First-principles data

1. TiN (titanium nitride) (space group #225), sodium diffusion by exchange with a vacancy, substitutional on the Ti site, paired with a Ti vacancy, chemical potentials limited by the elemental phases or spontaneous vacancy formation, competing compounds neglected: RPBE on r2SCAN geometries (remark: the same calculation in r2SCAN missed its lab check; diffusion in real samples may be far faster) activation energy of diffusion with equilibrium vacancies (Ti-rich) 5.28 eV, activation energy of diffusion with equilibrium vacancies (N-rich) 3.51 eV
2. Cu (space group #225), molybdenum diffusion by exchange with a vacancy, Cu-site substitutional–vacancy pair, vacancy also on the Cu site: r²SCAN (remark: this method missed its lab check on differences between solutes) activation energy of diffusion with equilibrium vacancies 1.96 eV, activation energy of diffusion at a fixed vacancy concentration 0.80 eV
3. V2N (vanadium nitride) (space group #162), cobalt diffusion by exchange with a vacancy, substitutional on the V site, paired with a V vacancy, chemical potentials limited by the elemental phases or spontaneous vacancy formation, competing compounds neglected: optB86b-vdW on r2SCAN geometries (remark: the same calculation in r2SCAN missed its lab check; a lower path may be missing; diffusion in real samples may be far faster) activation energy of diffusion with equilibrium vacancies (V-rich) 5.04 eV, activation energy of diffusion with equilibrium vacancies (N-rich) 3.40 eV
4. Ti2N (space group P42/mnm), Pt migration by the vacancy mechanism, on Ti's site, paired with a vacancy of Ti, rich limits set by the pure elements or spontaneous vacancies, ignoring other compounds: PBEsol on r2SCAN geometries (remark: the same calculation in r2SCAN missed its lab check; diffusion in real samples may be far faster) activation energy of diffusion with equilibrium vacancies (Ti-rich) 5.70 eV, activation energy of diffusion with equilibrium vacancies (N-rich) 3.49 eV
5. Re (space group #194), tantalum diffusion by exchange with a vacancy, Re-site substitutional–vacancy pair, vacancy also on the Re site: r²SCAN (remark: this method missed its lab check on differences between solutes) activation energy of diffusion with equilibrium vacancies 4.65 eV, activation energy of diffusion at a fixed vacancy concentration 1.40 eV
6. HfC (hafnium carbide) (space group #225), copper diffusion by exchange with a vacancy, substitutional on the Hf site, paired with a Hf vacancy, chemical potentials limited by the elemental phases or spontaneous vacancy formation, competing compounds neglected: PBEsol on r2SCAN geometries (remark: the same calculation in r2SCAN missed its lab check; a lower path may be missing; diffusion in real samples may be far faster) activation energy of diffusion with equilibrium vacancies (Hf-rich) 10.28 eV, activation energy of diffusion with equilibrium vacancies (C-rich) 9.06 eV
7. NiSi (nickel silicide) (space group #62), gallium diffusion by exchange with a vacancy, Si sublattice, paired with V_Si, lattice parameters b < a < c, rich limits at the elemental references or the onset of spontaneous vacancy formation, other compounds not considered: PBEsol on r2SCAN geometries (remark: the same calculation in r2SCAN missed its lab check; an upper bound; diffusion in real samples may be far faster) activation energy of diffusion with equilibrium vacancies (Ni-rich) 2.56 eV, activation energy of diffusion with equilibrium vacancies (Si-rich) 3.74 eV
8. NiAl (space group Pm-3m), Cu migration by the vacancy mechanism, on Al's site, paired with a vacancy of Al, rich limits set by the pure elements or spontaneous vacancies, ignoring other compounds: PBEsol on r2SCAN geometries (remark: the same calculation in r2SCAN missed its lab check; diffusion in real samples may be far faster) activation energy of diffusion with equilibrium vacancies (Ni-rich) 3.26 eV, activation energy of diffusion with equilibrium vacancies (Al-rich) 4.38 eV